Calculations on rock-salt LiI (at 2 GPa) with PBEsol yield a calculated smallest direct gap of 4.710 eV. When LiI (NaCl structure, Fm-3m) at ambient pressure is measured, the band gap is 6.1 eV.
Calculations on ordered Sc0.75Al0.25N (I4/mmm, no. 139) (-0.5% biaxial strain in the (001) plane) with optB88-vdW yield a calculated smallest direct gap of 0.377 eV.
Calculations on zinc-blende ZnS (F-43m) with GW (G0W0@PBEsol) yield a calculated smallest direct gap of 3.359 eV. In the lab, ZnS (F-43m) shows a band gap of 3.68 eV (cubic, 298 K).
Calculations on zinc-blende ZnSe (F-43m, no. 216) (+2% biaxial strain in the (001) plane) with GW (G0W0@PBE) yield a calculated smallest direct gap of 2.196 eV. When unstrained ZnSe (cubic, F-43m) is measured, the band gap is 2.67 eV (300 K).